With hybrid DFT (HSE06), we obtain for AgYTe2 (space group P-42_1m) a calculated least direct gap of 1.51 eV. Calculations on SrPbTi2O6 (space group I4mm) with hybrid DFT (HSE06) yield a calculated least direct gap of 3.58 eV. Calculations on Li5Al3Si2P2 (space group P-4m2) with hybrid DFT (HSE06) yield a calculated least direct gap of 1.03 eV, a density of 1.94 g/cm³ and an energy above competing phases of 9 meV/atom. With hybrid DFT (HSE06), we obtain for rubidium calcium hydride (RbCaH3) (space group Pm-3m) a calculated least direct gap of 4.45 eV. With hybrid DFT (HSE06), we obtain for BaTiO3 (space group I4cm) a calculated least direct gap of 3.53 eV. As measured, BaTiO3 (P4mm) has a smallest direct gap of 3.05 eV (298 K, optical absorption). With HSE06+D3, we obtain for Al2SeS2 (space group I4_1md) a calculated least direct gap of 3.82 eV, a density of 2.84 g/cm³ and an energy above competing phases of 65 meV/atom. Calculations on ordered Mg0.5Zn0.5As2 (space group F222) with DFT (r2SCAN) yield a calculated least direct gap of 1.45 eV. With hybrid DFT (HSE06), we obtain for cesium hexafluorobromate (CsBrF6) (space group R-3) a calculated least direct gap of 5.26 eV. With hybrid DFT (HSE06), we obtain for TiVN3 (space group Cc) a calculated least direct gap of 2.54 eV. Calculations on CsCdP (space group P6_3/mmc) with hybrid DFT (HSE06) yield a calculated least direct gap of 0.96 eV, a density of 4.65 g/cm³ and an energy above competing phases of 13 meV/atom. Calculations on Zn2InSi2As5 (space group C2221) with hybrid DFT (HSE06) yield a calculated least direct gap of 1.71 eV. Calculations on ScOBr (space group P4/nmm) with hybrid DFT (HSE06) yield a calculated least direct gap of 5.21 eV.